DFT results

Calculations on the (20-21) surface of Al3BC3 (P63/mmc) with DFT (r2SCAN) (remark: may be polar) yield a γ_surf of 1.96 J/m^2.
With r2SCAN+rVV10, we obtain for Bi1 Cu3 O4 (P2₁/m) a ΔEf of -0.87 eV per atom.